Computed values

In3AlSe6 in Pm was studied in r2SCAN+rVV10, where its E_form equals -0.75 eV atom⁻¹.

Within r2SCAN+rVV10, Sr2SnCl6 in P-62m is found to have an E_form of -2.34 eV atom⁻¹.

Within DFT (r2SCAN), ScZrAl4 in R-3m is found to have an E_form of -0.57 eV atom⁻¹.

Sc2Ru12P7 in P-6 was studied in DFT (r2SCAN), where its E_form equals -0.79 eV atom⁻¹.

Lu6NiCu5Si6 in P-62m was studied in DFT (r2SCAN), where its E_form equals -0.71 eV atom⁻¹.

Li2Al5Sn in P4/mmm was studied in DFT (r2SCAN), where its E_form equals -0.09 eV atom⁻¹.

Within DFT (r2SCAN), RbCdHfF7 in Cmcm is found to have an E_form of -3.45 eV atom⁻¹.

Within r2SCAN+rVV10, Cs4ZnGe3Cl12 in R3m is found to have an E_form of -1.65 eV atom⁻¹.